Task: estimate the PBEsol result for substitutional ruthenium on the iron site (Ru(Fe)) (8-fold site) in monoclinic Al6 Fe5 (space group C2/m) (1 in every 15 substituted).
Answer: unit cell dimension a 7.120 Å, cell parameter along the b axis 11.85 Å, lattice constant c 3.993 Å, ⟨d⟩ from the doped site to its 8 NNs 2.486 Å and ΔV/V (per-atom volumes) 1.163 %

Task: estimate the HSE06 result for rhombohedral At2 Pb1 (space group R-3m).
Answer: calculated minimum direct band gap 2.156 eV and directionally averaged hole effective mass (harmonic mean) 0.554 m₀